First-principles data

Compound & System & Method & E$_{strained}$ − E$_{unstrained}$ [meV/atom] & σ (uniaxial, tension positive) [GPa] \\
\hline
CuAu-type As$_{2}$GaIn & ε_[001] = +3%, uniaxial & r²SCAN & 4.964 & 2.147 \\